Simulation summary

Formula  Space group  Case  Theory  Remark  Result
Ag3AsSe3  R3c  (11-20) surface  the study of adsorption in HSE06 (starting from r²SCAN+rVV10's structures)  -  hybrid-DFT (HSE06) adsorption energy for *O 2.09 eV; hybrid-DFT (HSE06) adsorption energy for *S 0.71 eV; E_ads(O) − E_ads(S) (HSE06) 1.389 eV
Nb5Ga2Sb  I4/mcm  (100) surface  the study of adsorption in HSE06 (starting from r²SCAN's structures)  -  hybrid-DFT (HSE06) adsorption energy for *O -2.453 eV
(010) MgBe2Se3 surface  Cmc21, no. 36  -  the study of adsorption in HSE06 (starting from r²SCAN+rVV10's structures)  -  hybrid-DFT (HSE06) adsorption energy for *O 1.43 eV; hybrid-DFT (HSE06) adsorption energy for *S 0.49 eV; E_ads(O) − E_ads(S) (HSE06) 0.94 eV
(112) Cu2BeSnTe4 surface  I-42m, no. 121  -  the study of adsorption in HSE06 (starting from r²SCAN+rVV10's structures)  on one of two sides that nearly tie  hybrid-DFT (HSE06) adsorption energy for *O 0.86 eV; E_ads(O) − E_ads(S) (HSE06) 0.473 eV
CdZn2Se3  Cc  (010) surface  the study of adsorption in HSE06 (starting from r²SCAN+rVV10's structures)  -  hybrid-DFT (HSE06) adsorption energy for *O 2.44 eV; hybrid-DFT (HSE06) adsorption energy for *S 0.97 eV; E_ads(O) − E_ads(S) (HSE06) 1.472 eV
(20-1) Sc3PtGe3 surface  C2/m, no. 12  -  the study of adsorption in HSE06 (starting from r²SCAN's structures)  -  hybrid-DFT (HSE06) adsorption energy for *O -1.175 eV
SrAgSb  P63/mmc  (10-12) surface  the study of adsorption in HSE06 (starting from r²SCAN's structures)  -  hybrid-DFT (HSE06) adsorption energy for *O 0.35 eV
(100) rock-salt ThN surface  Fm-3m, no. 225  slab: large  the study of adsorption in HSE06 (starting from r²SCAN's structures)  -  hybrid-DFT (HSE06) adsorption energy for *O -1.957 eV